[PBEsol] trigonal TaNbC2 (P-3m1): bulk modulus B = 302 GPa